Simulation summary

Hf2Rh5GaB2 in P4/mbm by r²SCAN => states at the Fermi level per eV per atom of its element (Hf 5d) 0.60, states at the Fermi level per eV per atom of its element (Rh 4d) 0.36, states at the Fermi level per eV per atom of its element (Ga 4s) 0.042, states at the Fermi level per eV per atom of its element (Ga 4p) 0.14, states at the Fermi level per eV per atom of its element (B 2p) 0.15
Sc4Au2O in I4/mmm by r²SCAN => states at the Fermi level per eV per atom of its element (Sc 3d) 1.31, states at the Fermi level per eV per atom of its element (Au 5d) 0.079, states at the Fermi level per eV per atom of its element (O 2p) 0.024
Ca3Ta3MoN8 in R-3m by r²SCAN => states at the Fermi level per eV per atom of its element (Ca 3d) 0.14, states at the Fermi level per eV per atom of its element (Ta 5d) 0.38, states at the Fermi level per eV per atom of its element (Mo 4d) 1.14, states at the Fermi level per eV per atom of its element (N 2p) 0.099
LaNiCuGaSn in P4/nmm by r²SCAN => states at the Fermi level per eV per atom of its element (Sn 5s) 0.029, states at the Fermi level per eV per atom of its element (Sn 5p) 0.32
BaCu2Ge2 in I4/mmm by r²SCAN => states at the Fermi level per eV per atom of its element (Ba 5d) 0.41, states at the Fermi level per eV per atom of its element (Cu 3d) 0.14, states at the Fermi level per eV per atom of its element (Ge 4s) 0.037, states at the Fermi level per eV per atom of its element (Ge 4p) 0.48
RhCu3Zn6 in P21/m by r²SCAN => states at the Fermi level per eV per atom of its element (Rh 4d) 0.47, states at the Fermi level per eV per atom of its element (Cu 3d) 0.063, states at the Fermi level per eV per atom of its element (Zn 3d) 0.008
Ti3Co4Cu in R-3m by r²SCAN => states at the Fermi level per eV per atom of its element (Ti 3d) 0.47, states at the Fermi level per eV per atom of its element (Co 3d) 0.24, states at the Fermi level per eV per atom of its element (Cu 3d) 0.14
Y4GaAsSe2 in P2/m by r²SCAN => states at the Fermi level per eV per atom of its element (Y 4d) 0.28, states at the Fermi level per eV per atom of its element (Ga 4s) 0.002, states at the Fermi level per eV per atom of its element (Ga 4p) 0.33, states at the Fermi level per eV per atom of its element (As 4s) 0.001, states at the Fermi level per eV per atom of its element (As 4p) 0.051, states at the Fermi level per eV per atom of its element (Se 4p) 0.041
Nb2Mn in I4/mmm by r²SCAN => states at the Fermi level per eV per atom of its element (Nb 4d) 0.40, states at the Fermi level per eV per atom of its element (Mn 3d) 0.38
Mn2Pd2Au in C2/m by r²SCAN => states at the Fermi level per eV per atom of its element (Mn 3d) 0.23, states at the Fermi level per eV per atom of its element (Pd 4d) 0.14, states at the Fermi level per eV per atom of its element (Au 5d) 0.056
Pt3GeSi2 in P21/m by r²SCAN => states at the Fermi level per eV per atom of its element (Pt 5d) 0.18, states at the Fermi level per eV per atom of its element (Ge 4s) 0.047, states at the Fermi level per eV per atom of its element (Ge 4p) 0.29, states at the Fermi level per eV per atom of its element (Si 3p) 0.19
Ti2NiGa3 in Pmm2 by r²SCAN => states at the Fermi level per eV per atom of its element (Ti 3d) 0.73, states at the Fermi level per eV per atom of its element (Ni 3d) 0.57, states at the Fermi level per eV per atom of its element (Ga 4s) 0.012, states at the Fermi level per eV per atom of its element (Ga 4p) 0.10
La6Bi3Sb2Te in C2/m by r²SCAN+rVV10 => states at the Fermi level per eV per atom of its element (Te 5s) 0.001, states at the Fermi level per eV per atom of its element (Te 5p) 0.037
Zr3AuAl3 in Cmcm by r²SCAN => states at the Fermi level per eV per atom of its element (Zr 4d) 0.95, states at the Fermi level per eV per atom of its element (Au 5d) 0.11, states at the Fermi level per eV per atom of its element (Al 3p) 0.20
MgTiAl2 in P4/mmm by r²SCAN => states at the Fermi level per eV per atom of its element (Ti 3d) 0.68, states at the Fermi level per eV per atom of its element (Al 3p) 0.10
Y5Sc4In4 in I4/m by r²SCAN => states at the Fermi level per eV per atom of its element (Y 4d) 0.66, states at the Fermi level per eV per atom of its element (Sc 3d) 0.94, states at the Fermi level per eV per atom of its element (In 5s) 0.011, states at the Fermi level per eV per atom of its element (In 5p) 0.33